Calculated properties

TaGe2 (P6222)
functional: HSE12s
density of states within about 0.2 eV of the Fermi level: 0.314 states/eV per atom

TiMo2S4Se2 (#164)
functional: rVV10+SOC
density of states within about 0.2 eV of the Fermi level: 0.480 states/eV per atom

Mn3Ga intermetallic (#225)
functional: vdW-DF-cx
remark: not the ground state
density of states within about 0.2 eV of the Fermi level: 1.072 states/eV per atom
mean Fermi velocity: 1.915 10⁵ m/s
spin polarisation near the Fermi level: 43.75 %
largest spin moment on one atom: 3.047 μB
experiment: Mn3Ga (D0_22, I4/mmm): ordered moment 3.29 μB (for Mn, 2b site, total magnitude, tilted 21 deg from c-axis, neutron diffraction)

NbPtAl2 (P4/mmm), +1.5% uniaxial strain along [001], other dimensions held
functional: LDA
density of states within about 0.2 eV of the Fermi level: 0.465 states/eV per atom
mean Fermi velocity: 4.251 10⁵ m/s

MoOBr2I2 (#12), +1.5% biaxial strain parallel to (001), zero out-of-plane strain
functional: HSE06
density of states within about 0.2 eV of the Fermi level: 0.104 states/eV per atom

Nb4MoAl (P4/mmm)
functional: OFR2
density of states within about 0.2 eV of the Fermi level: 0.581 states/eV per atom

ytterbium cadmium antimonide (YbCd2Sb2) (#164)
functional: LDA (VWN)
density of states within about 0.2 eV of the Fermi level: 0.679 states/eV per atom

BaSrAu2 intermetallic (#123)
functional: HSE12s+SOC
density of states within about 0.2 eV of the Fermi level: 0.555 states/eV per atom

Sn2S3Te (#156)
functional: r²SCAN+rVV10
density of states within about 0.2 eV of the Fermi level: 0.199 states/eV per atom

hafnium aluminum sulfide (HfAlS) (#129)
functional: r²SCAN-L
density of states within about 0.2 eV of the Fermi level: 0.324 states/eV per atom

LaCu2Zn3 intermetallic (#191)
functional: PBEsol+SOC
density of states within about 0.2 eV of the Fermi level: 0.505 states/eV per atom

zirconium molybdenum nitride (ZrMoN) (#129)
functional: WC
density of states within about 0.2 eV of the Fermi level: 0.431 states/eV per atom